{"formula": "rhombohedral LaAlO3", "case": "H–Hf defect pair (H(i)–Hf(Al)), charge 0, atom: O with 1 Al at 1.85 Å, 1 Hf at 2.07 Å and 3 La at 2.33 to 3.12 Å, 2.1 Å from the defect", "xc": "r²SCAN ΔSCF", "remark": "such values missed their lab check", "E_B(O 1s) − E_B(O 1s, perfect crystal) [eV]": -0.24, "initial-state contribution to the O 1s core-level shift relative to the perfect crystal [eV]": -0.12, "core-hole screening component of the oxygen 1s XPS chemical shift vs. the defect-free crystal [eV]": -0.12}
{"formula": "bare (110)-oriented tantalum surface", "case": "surface Ta atom (bonded to 10 Ta, and to O of the adsorbate; 0.1 Å above the adsorbate-free surface's top heavy atom; Ta-Ta 2.76 to 3.51 Å, Ta-adsorbate O 2.44 Å) beside intact adsorbed hexafluoroacetylacetone (enol), at a coverage of 0.81/nm²", "xc": "PBEsol ΔSCF on r²SCAN+rVV10 geometries", "remark": "its lab check passed, but had no case like this", "Ta 4f7/2 binding energy (referenced to the Fermi level, calibrated to one measured line) [eV]": 22.05, "ΔBE(Ta 4f7/2) vs. the substrate peak [eV]": 0.48}